DFT results

Within r²SCAN, a S dopant on an O site in HZO (HfZrO4) (P-1) (at the 2i position of the ordered alloy, a site surrounded by 1 Hf, 2 Zr and 1 O atoms at 2.20 Å on average) (remark: this charge state isn't settled) is found to have a QTAIM charge of the S atom with the defect in the -2 charge state of -1.29 e.